Computed values

Q: What does HSE06 give for the Ca–Sc complex (Ca_Al–Sc_Al) in 2H-aluminum nitride (charge +1, spin 1, about Cs symmetry, nucleus: Ca with 5 N at 2.18 to 2.75 Å, part of the defect, 2.22 Å from the atom with the most spin) (remark: the isotropic part lacks core polarization)?
A: The principal ⁴³Ca hyperfine coupling smallest in magnitude is -17.9 MHz, the middle principal ⁴³Ca hyperfine interaction constant by absolute value is -24.4 MHz and the ⁴³Ca principal hyperfine constant A_3 (largest in magnitude) is -32.0 MHz.